DFT results

(0 1 0) WMo2Ge6 surface in Immm, 8.2 Å thick layer by hybrid DFT (HSE06) -> density of states N(E) averaged over approximately EF ± 0.2 eV 0.412 states/eV per atom
tetragonal germanium monophosphide by hybrid DFT (HSE06) -> density of states N(E) averaged over approximately EF ± 0.2 eV 0.177 states/eV per atom, ⟨vF⟩ 16.90 10⁵ m/s
(11-20) CaMgAu2 surface in R-3m, 7.0 Å thick layer by DFT (LDA) -> density of states N(E) averaged over approximately EF ± 0.2 eV 0.402 states/eV per atom
(1 0 0) Rh2Pt surface in I4/mmm, 8.1 Å thick layer by hybrid DFT (HSE06) -> density of states N(E) averaged over approximately EF ± 0.2 eV 1.078 states/eV per atom
rock-salt ZrN in Fm-3m, (110) surface, 9.7 Å film by DFT (r2SCAN) -> density of states N(E) averaged over approximately EF ± 0.2 eV 0.378 states/eV per atom
RuCo4Ni2 in I4mm by BEEF-vdW -> density of states N(E) averaged over approximately EF ± 0.2 eV 1.243 states/eV per atom, spin polarization around the Fermi energy -52.36 %, largest local magnetic moment (spin contribution) 1.699 Bohr magnetons
(1 1 0) V3W surface in Fm-3m, 6.4 Å thick layer by hybrid DFT (HSE06) -> density of states N(E) averaged over approximately EF ± 0.2 eV 0.939 states/eV per atom
Mg2RhSi in P63/mmc by DFT (r2SCAN) -> density of states N(E) averaged over approximately EF ± 0.2 eV 0.207 states/eV per atom